DFT results

* Ca2 F1 Ni1 O3 (space group No. 129): PBEsol+DMFT largest paramagnetic-state d-shell local moment at long times 0.924 Bohr magnetons, max. d-shell μ_inst 1.391 Bohr magnetons, quasiparticle mass enhancement 1/Z 3.377
* Bi2 Co1 La4 (space group No. 139): r2SCAN meta-GGA lattice parameter a 4.997 Å, c-axis lattice parameter 18.04 Å, ρ 7.611 g cm⁻³, average nearest-neighbor distance 2.909 Å, shortest interatomic distance involving Bi 3.378 Å
* Au4 Ga1 (space group No. 121): DFT (PBEsol) average volume per atom 18.3 Å^3/atom
* As1 In6 N5 (space group No. 157), ε_[11-20] = -0.8%, uniaxial: r2SCAN meta-GGA average transverse strain 0.252 %
* CdIn2SnAs3P (space group P1): PET-OMAD-S (machine-learned potential) B0 54 GPa
* Co4 N12 O1 P6 (space group No. 217): BEEF-vdW (remark: not the ground state) average volume per atom 11.4 Å^3/atom
* Pd3 Si4 (space group No. 12), under biaxial strain of +1% in the (001) plane: PET-OMat-S (machine-learned potential) energy relative to the unstrained structure 1.658 meV per atom, direction-averaged in-plane stress σip (positive for tension) 1.675 GPa
* Bi1 Pd6 Ta1 (space group No. 123): rev-vdW-DF2 (remark: without LO-TO splitting) maximum zone-center phonon frequency (no LO-TO splitting) 206 cm-1
* HfPt8 (space group I4/mmm): GFN1-xTB (tight binding) frequency of the lowest Γ-point optical mode (negative values denote imaginary frequencies) 61.56 cm-1
* Pt1 S8 Sn3 (space group No. 164): r2SCAN+D3(BJ) (remark: doubtful) c-axis lattice parameter 22.99 Å
* Co1 Ni1 Ru1 Ta1 (space group No. 47): DFT (PBEsol) (remark: without LO-TO splitting) maximum zone-center phonon frequency (no LO-TO splitting) 262 cm-1
* C7H3F2N (space group No. 11), at p = 6 GPa: PBEsol0 calculated electronic band gap 4.76 eV
* Ge1 Ir2 Zn1 (space group No. 225): PET-OMat-S (machine-learned potential) E_form -0.18 eV per atom
* Co1 Ge1 Ni3 Si3 (space group No. 146): r2SCAN meta-GGA E_form -0.31 eV per atom
* Cd1 Cu2 I4 (space group No. 121): DFT (PBEsol) Debye temperature ΘD from the average sound velocity 140.0 K
* SrNiCuSi (space group R3m): DFT (PBEsol) density of states within about 0.2 eV of the Fermi energy 0.461 states/eV per atom, mean Fermi speed 5.564 10⁵ m/s